Simulation summary

When tetragonal Ba2Rh4BiSb3 (P-4m2) is calculated with r²SCAN, the density ρ is 8.85 g cm⁻³.
We ran r²SCAN on rhombohedral ZrRh4Ga3 (R-3m) and found that its density ρ is 10.2 g cm⁻³.
When trigonal La2Co3 (P-3m1) is calculated with r2SCAN+rVV10, the density ρ is 6.64 g cm⁻³.
When BaTeS2O8 (C2/m) is calculated with r²SCAN, the density ρ is 4.29 g cm⁻³.